Computed values

Calculations on the initial uptake of tetrakis(ethylmethylamido)hafnium after the inhibitor butanal (100 Pa; a full layer wherever it stays) on bare Ru(0001) versus amorphous SiO2 with 4.1 OH per nm² (precursor at 10 Pa) with transition-state theory on rev-vdW-DF2//r2SCAN+rVV10 (no better than guessing on published processes) (remark: this method missed its lab check on sticking probabilities; first steps on ideal surfaces, not a film's selectivity; one patch of a glass that a learned potential made; the slab has a lower form; this approach missed its lab check on selectivity; uptake on Ru(0001) may be too high; uptake on SiO2 may be too high) yield a log10 of the Ru(0001)/SiO2 uptake rate ratio at 150 °C of -17.5, a log10 of the Ru(0001)/SiO2 uptake rate ratio at 250 °C of -16.2 and a log10 of the Ru(0001)/SiO2 uptake rate ratio at 350 °C of -15.3.